DFT results

BaFeO2 in P3_121 by PBEsol+DMFT at 600 K => DMFT fractional weight of one magnetic ion species in the states at the poorer gap edge 46 %
YTi15O24 in R-3, double counting: following, bands: pbesol, kelvin: 600 by PBEsol+DMFT at 600 K => DMFT fractional weight of one magnetic ion species in the states at the poorer gap edge 91 %